Simulation summary

Q: What does HSE06-D3(BJ)//r²SCAN+rVV10 give for the etch step (*N)2(*NH)TiF + H2O(g) → (*N)2TiF(OH)···*NH2 (H2O adding across the Ti-N back bond (to *NH); Ti in place of the reacting Si atom) on NH<sub>2</sub>/NH-terminated β-Si<sub>3</sub>N<sub>4</sub>(0001) (6.0 NH<sub>2</sub>/nm², 6.0 NH/nm²) (lateral cell size: 1.50 nm²)?
A: The theoretical gap of the thin slab with its surface states (before the step) is 4.07 eV, the highest occupied level of the slab (before the step, relative to vacuum) is -5.10 eV, the lowest unoccupied level of the slab (before the step, relative to vacuum) is -1.03 eV, the theoretical gap of the thin slab with its surface states (at the transition state) is 3.74 eV and the theoretical gap of the thin slab with its surface states (with the products adsorbed) is 3.70 eV.

Q: What does r²SCAN on r²SCAN+rVV10 geometries give for a C atom (bonded to H, O and 2 C) of intact adsorbed AlMe2(OiPr) on Ir(111), with a quarter layer of O in fcc hollows (2×2) (coverage 0.98 per nm²) (remark: at best metastable, as a reacted form is lower)?
A: The Bader charge of C (ground state) is 0.47 e, the Bader charge of C (with the core hole, counting its charge) is -0.60 e and the adsorbate's gain of Bader electrons with the core hole (which overstates the charge transfer) is 0.37.

Task: estimate the optB86b-vdW result for the MoS<sub>2</sub>/MoS<sub>2</sub>/WS<sub>2</sub> trilayer (bottom to top) with AbA BaB AbA stacking (stacking written from the bottom layer up, anion sites capitalized, lattice mismatch fully accommodated by strain) (remark: not checked against measurements).
Answer: spacing between the facing atomic planes of layers 1 and 2 (from the bottom) 3.057 Å and spacing between the facing atomic planes of layers 2 and 3 (from the bottom) 3.062 Å

Task: estimate the r2SCAN result for an O atom (bonded to 3 In and 1 Zn; 3.34 Å from the defect) at interstitial H (charge +1; as a hydroxyl; nearest metals In at 2.5 Å, In at 2.6 Å, In at 2.8 Å, Ga at 3.1 Å and In at 3.1 Å) in amorphous oxide with a metal composition of In:Ga:Zn = 4:1:1 (remark: not checked against measurements; a learned potential made the glass; without the cell's charged background, about 0.2 eV higher per unit of positive charge; with the core hole its sign may differ).
Answer: initial-state O 1s binding-energy shift (relative to its element's mean in the defect-free film) 0.71 eV and initial-state O 1s binding-energy shift (relative to the same atom without the defect) 0.15 eV

Q: What does transition-state theory on r²SCAN+rVV10 give for MoO2Cl2 adsorbed on a full inhibitor layer of 3-hexyne (bound by hexyne → C6H9* + ½ H2; 2.8 per nm²), less one molecule per cell, on clean TiN(100) surface (cell footprint 1.78 nm², gas pressure set to 10 Pa) (remark: not checked against measurements; its electronic state is in doubt; with estimated vibrations)?
A: The log10 of the equilibrium fractional coverage by the intact molecule, ignoring reactions (400 °C) is 0.0.

Q: What does r2SCAN give for an O atom (bonded to 3 In and 1 Zn at 2.00 to 2.20 Å) in amorphous oxide with a metal composition of In:Ga:Zn = 3:1:1 (pristine structure from quench run 3) (remark: such values missed their lab check; a learned potential made the glass)?
A: The quadrupole coupling C_Q of ¹⁷O is 2.24 MHz and the field-gradient asymmetry η is 0.82.

Q: What does LC-ωPBE-D3(BJ)/SMD//B3LYP-D4 with no outer waters give for the aqueous conversion of [Sn(C2O4)(H2O)2] (distorted seesaw, singlet, ligand bound by 2 carboxyl O) to [Sn(C2O4)(H2O)] (trigonal pyramidal, singlet, ligand bound by 2 carboxyl O) (balanced by liquid water; ligand, in any protonation state: oxalate) (remark: not checked against measurements)?
A: The standard Gibbs energy change at 25 °C is 1.6 kJ/mol.

Q: What does HSE06 on r²SCAN geometries give for an O atom (bonded to 1 Ga and 2 Zn; to 1 In, 1 Ga and 2 Zn without the defect; 3.34 Å from the defect) at an O vacancy holding one H (charge +1; as H on metal; the missing O was bonded to 2 Ga and 1 Zn; nearest metals Zn at 2.2 Å, Ga at 2.2 Å, Ga at 2.4 Å, Zn at 2.8 Å and Ga at 3.2 Å) in InGaZnO<sub>4</sub> in the amorphous phase (remark: such values missed their lab check; a learned potential made the glass)?
A: The quadrupole coupling C_Q of ¹⁷O is 5.51 MHz.

Task: estimate the optB88-vdW//rev-vdW-DF2 result for the cyclo[C(CHCH)CHCHCHCHCH] surface species on molybdenum (110) (remark: the same calculation in rev-vdW-DF2 missed its lab check).
Answer: formation energy (against CH4(g) and H2(g)) 5.48 eV

Q: What does B2GP-PLYP-D3(BJ)//ωB97X-D3(BJ) give for the gas-phase reaction e + BO<sub>2</sub> → BO + O⁺ + 2e (remark: not checked against measurements)?
A: The thermochemical threshold energy at 0 K is 19.05 eV.

Task: estimate the r2SCAN result for a free-standing 1.15 nm thick (111) film of Al in Fm-3m (5 atomic layers, 300 K, current along [10-1]) (remark: not checked against measurements).
Answer: ballistic conductance per width 20.5 G₀/nm, ballistic conductance per cross-sectional area 1.38 ×10¹⁵ S/m², ratio to the bulk's ballistic conductance per area 1.01 and ratio to the bulk's conductivity (at the same constant relaxation time) 0.844

Q: What does PBEsol + defect scattering theory give for Ga on Nb's site in Nb in Im-3m?
A: The residual resistivity in the dilute limit is 4.66 μΩ cm per at.%.

Q: What does r2SCAN give for C on the Si site at the (112)[1-10] symmetric tilt grain boundary in C11b WSi<sub>2</sub> (one impurity atom per 0.82 nm²) (remark: not checked against measurements)?
A: The Rice-Wang change in the work of separation per solute atom (negative if embrittling) (solute at its most stable site on either fracture surface) is 0.81 eV, the change in the work of separation per area (solute at its most stable site on either fracture surface) is 0.16 J/m² and the free-surface segregation energy from a substitutional site in bulk WSi2 (negative if bound) (solute at its most stable site on either fracture surface) is -2.27 eV.

Q: What does r²SCAN + T-matrix and Boltzmann transport give for a substitutional Hg impurity at the Ga site (Hg<sub>Ga</sub>) in α-GaN (q = -1, w/o free-carrier scattering, directional avg.) (remark: this method missed its lab check on dopants that give free carriers; the defect's scattering is probably a little low)?
A: The lattice thermal conductivity at 300 K (1e17 defects/cm³) is 238 W/(m K), the lattice thermal conductivity at 300 K (1e18 defects/cm³) is 225 W/(m K), the lattice thermal conductivity at 300 K (1e19 defects/cm³) is 182 W/(m K), the lattice thermal conductivity at 300 K (1e20 defects/cm³) is 91.9 W/(m K) and the lattice thermal conductivity at 300 K (1e21 defects/cm³) is 27.6 W/(m K).

Task: estimate the r2SCAN result for one fluorine atom introduced into the amorphous WSi<sub>2</sub> structure (average over simulation cells, zero-point energy not included) (remark: not checked against measurements; a cell of the glass isn't fully settled; a most stable site has a host atom moved to another place, and a lower one may have been missed; an unconverged hop may be higher; for H in metallic glasses such barriers are mostly above the measured ones; a learned potential made the glass).
Answer: activation energy of diffusion 2.30 eV

Task: estimate the HISS result for the Ti interstitial (Ti<sub>i</sub>) in baddeleyite-type HfO<sub>2</sub> (spin magnetic moments of 0 and 1 μB in charge states +2 and +1, respectively) (remark: the spin is unsure; a lower electronic state was found; such values missed their lab check).
Answer: relaxation energy (charge +2, from the geometry of charge +1) 0.90 eV, Huang Rhys factor (charge +2, from the geometry of charge +1) 19, effective phonon energy (charge +2, along the +2/+1 configuration coordinate) 40 meV, relaxation energy (charge +1, from the geometry of charge +2) 0.88 eV, Huang Rhys factor (charge +1, from the geometry of charge +2) 19 and effective phonon energy (charge +1, along the +2/+1 configuration coordinate) 38 meV